Simulation summary

r²SCAN gives BiGaSbO6 (space group P-31c) a 2p-projected local density of states at the Fermi level per eV per oxygen atom of 0.24.
r2SCAN+rVV10 predicts that Ba2IrN (space group P4/mmm) has a 5d-projected local density of states at the Fermi level per eV per barium atom of 0.96, a 5d-projected local density of states at the Fermi level per eV per iridium atom of 0.39 and a 2p-projected local density of states at the Fermi level per eV per nitrogen atom of 0.17.
r²SCAN gives BaSrPt2Ga4 (space group Amm2) a 5d-projected local density of states at the Fermi level per eV per barium atom of 0.50, a 4d-projected local density of states at the Fermi level per eV per strontium atom of 0.40, a 5d-projected local density of states at the Fermi level per eV per platinum atom of 0.24, a 4s-projected local density of states at the Fermi level per eV per gallium atom of 0.050 and a 4p-projected local density of states at the Fermi level per eV per gallium atom of 0.47.
r²SCAN gives Ag3 Ga2 Mg4 (space group C2/m, No. 12) a 4d-projected local density of states at the Fermi level per eV per silver atom of 0.035, a 4s-projected local density of states at the Fermi level per eV per gallium atom of 0.059 and a 4p-projected local density of states at the Fermi level per eV per gallium atom of 0.49.
r²SCAN predicts that Ba1 Ge3 Pt5 (space group Cmcm, No. 63) has a 5d-projected local density of states at the Fermi level per eV per barium atom of 0.29, a 5d-projected local density of states at the Fermi level per eV per platinum atom of 0.31, a 4s-projected local density of states at the Fermi level per eV per germanium atom of 0.060 and a 4p-projected local density of states at the Fermi level per eV per germanium atom of 0.34.
r²SCAN gives Cu5 Mg1 Zn7 (space group Imm2, No. 44) a 3d-projected local density of states at the Fermi level per eV per copper atom of 0.054 and a 3d-projected local density of states at the Fermi level per eV per zinc atom of 0.004.
r²SCAN gives W2Cr (space group I4/mmm) a 5d-projected local density of states at the Fermi level per eV per tungsten atom of 0.37 and a 3d-projected local density of states at the Fermi level per eV per chromium atom of 0.51.
r2SCAN+rVV10 gives Cu1 S8 Ta4 (space group P-1, No. 2) a 3d-projected local density of states at the Fermi level per eV per copper atom of 0.13, a 5d-projected local density of states at the Fermi level per eV per tantalum atom of 0.93 and a 3p-projected local density of states at the Fermi level per eV per sulfur atom of 0.14.
r²SCAN gives Ge1 Ir1 Mg4 (space group C2/c, No. 15) a 5d-projected local density of states at the Fermi level per eV per iridium atom of 1.08, a 4s-projected local density of states at the Fermi level per eV per germanium atom of 0.044 and a 4p-projected local density of states at the Fermi level per eV per germanium atom of 0.48.
r²SCAN predicts that Pd8 Ta1 V2 (space group C2/m, No. 12) has a 5d-projected local density of states at the Fermi level per eV per tantalum atom of 0.75, a 3d-projected local density of states at the Fermi level per eV per vanadium atom of 1.67 and a 4d-projected local density of states at the Fermi level per eV per palladium atom of 0.33.
r²SCAN gives Al1 Ru5 Si2 Y2 (space group P4/mbm, No. 127) a 4d-projected local density of states at the Fermi level per eV per yttrium atom of 0.26, a 4d-projected local density of states at the Fermi level per eV per ruthenium atom of 0.83, a 3p-projected local density of states at the Fermi level per eV per aluminum atom of 0.21 and a 3p-projected local density of states at the Fermi level per eV per silicon atom of 0.13.
r²SCAN predicts that Pd2 Si1 Zn1 (space group Cmcm, No. 63) has a 4d-projected local density of states at the Fermi level per eV per palladium atom of 0.15, a 3d-projected local density of states at the Fermi level per eV per zinc atom of 0.005 and a 3p-projected local density of states at the Fermi level per eV per silicon atom of 0.28.
r²SCAN gives Ca1 Pd2 Zn9 (space group I41/amd, No. 141) a 3d-projected local density of states at the Fermi level per eV per calcium atom of 0.78, a 4d-projected local density of states at the Fermi level per eV per palladium atom of 0.22 and a 3d-projected local density of states at the Fermi level per eV per zinc atom of 0.009.
r²SCAN gives Ce1 La1 O2 Os2 P2 (space group P4mm, No. 99) a 2p-projected local density of states at the Fermi level per eV per oxygen atom of 0.032.
r²SCAN gives Nb2V4Co3C3 (space group C2/c) a 4d-projected local density of states at the Fermi level per eV per niobium atom of 0.74, a 3d-projected local density of states at the Fermi level per eV per vanadium atom of 0.73, a 3d-projected local density of states at the Fermi level per eV per cobalt atom of 0.54 and a 2p-projected local density of states at the Fermi level per eV per carbon atom of 0.077.
r²SCAN gives Ag1 Al2 Fe1 (space group P4/mmm, No. 123) a 3d-projected local density of states at the Fermi level per eV per iron atom of 0.53, a 4d-projected local density of states at the Fermi level per eV per silver atom of 0.053 and a 3p-projected local density of states at the Fermi level per eV per aluminum atom of 0.18.
r²SCAN predicts that Hf1 Ir5 Nb4 (space group P4/mmm, No. 123) has a 5d-projected local density of states at the Fermi level per eV per hafnium atom of 0.73, a 4d-projected local density of states at the Fermi level per eV per niobium atom of 0.94 and a 5d-projected local density of states at the Fermi level per eV per iridium atom of 0.38.
r²SCAN gives Au1 In2 Mg4 (space group I4/mmm, No. 139) a 5d-projected local density of states at the Fermi level per eV per gold atom of 0.031, a 5s-projected local density of states at the Fermi level per eV per indium atom of 0.097 and a 5p-projected local density of states at the Fermi level per eV per indium atom of 0.42.
r²SCAN predicts that Al1 Ga5 Ir6 (space group Immm, No. 71) has a 5d-projected local density of states at the Fermi level per eV per iridium atom of 0.37, a 4s-projected local density of states at the Fermi level per eV per gallium atom of 0.058, a 4p-projected local density of states at the Fermi level per eV per gallium atom of 0.081 and a 3p-projected local density of states at the Fermi level per eV per aluminum atom of 0.072.
r²SCAN predicts that Ir2 Mg1 Nb1 (space group I4/mmm, No. 139) has a 4d-projected local density of states at the Fermi level per eV per niobium atom of 0.39 and a 5d-projected local density of states at the Fermi level per eV per iridium atom of 0.21.
r2SCAN+rVV10 predicts that La5 P2 Sn2 (space group Cmce, No. 64) has a 5d-projected local density of states at the Fermi level per eV per lanthanum atom of 1.09, a 4f-projected local density of states at the Fermi level per eV per lanthanum atom of 0.083, a 5s-projected local density of states at the Fermi level per eV per tin atom of 0.011, a 5p-projected local density of states at the Fermi level per eV per tin atom of 0.18 and a 3p-projected local density of states at the Fermi level per eV per phosphorus atom of 0.066.
r²SCAN gives Au4 Ba3 (space group R-3, No. 148) a 5d-projected local density of states at the Fermi level per eV per barium atom of 0.91 and a 5d-projected local density of states at the Fermi level per eV per gold atom of 0.036.
r²SCAN predicts that Al6 Ru5 (space group Immm, No. 71) has a 4d-projected local density of states at the Fermi level per eV per ruthenium atom of 1.08 and a 3p-projected local density of states at the Fermi level per eV per aluminum atom of 0.18.
r²SCAN predicts that Hf1 Sc2 Se4 (space group Cmmm, No. 65) has a 3d-projected local density of states at the Fermi level per eV per scandium atom of 0.78, a 5d-projected local density of states at the Fermi level per eV per hafnium atom of 1.18 and a 4p-projected local density of states at the Fermi level per eV per selenium atom of 0.087.